Calculated properties

1. LaBiTe3 (R-3m): r²SCAN+rVV10 formation energy from the elements -0.98 eV per atom